First-principles data

With LAK on r2SCAN geometries, we obtain for GaAs (F-43m) with Zr on 6.25% of the Ga sites (1.4×10²¹ cm⁻³) (periodic array of neutral dopants, at the undoped r2SCAN lattice, no spin-orbit coupling) (remark: not checked against measurements) a mean position of the majority-spin Zr d resonance in the conduction band with respect to the valence band top of 2.47 eV, a bottom of the majority-spin Zr d level in the conduction band, above the valence band edge of 2.17 eV, an upper band edge of the majority-channel Zr d states in the conduction band relative to the VBM of 2.77 eV, a filling fraction of the majority-spin Zr d state in the conduction band of 0.0 % and a Zr site-projected fraction of the majority-channel Zr d-like CB states of 37 %.